First-principles data

At the scalar-relativistic PBE0 level, an isolated pair of neutral Be and Ru atoms (lowest electronic state found, relative to the separate atoms) (remark: not checked against measurements) shows an interaction energy at a separation of 0.9 Å of 46.29 eV, an interaction energy at a separation of 1 Å of 27.87 eV, an interaction energy at a separation of 1.1 Å of 16.91 eV, an interaction energy at a separation of 1.2 Å of 10.03 eV, an interaction energy at a separation of 1.3 Å of 5.592 eV and an interaction energy at a separation of 1.4 Å of 2.478 eV.
According to scalar-relativistic ωB97M-V, an isolated pair of neutral Ne and Rh atoms (lowest electronic state found, relative to the separate atoms) (remark: not checked against measurements) has an interaction energy at a separation of 0.2 Å of 8433.6 eV, an interaction energy at a separation of 0.25 Å of 5201.0 eV, an interaction energy at a separation of 0.3 Å of 3386.4 eV, an interaction energy at a separation of 0.35 Å of 2322.8 eV, an interaction energy at a separation of 0.4 Å of 1663.2 eV and an interaction energy at a separation of 0.45 Å of 1218.6 eV.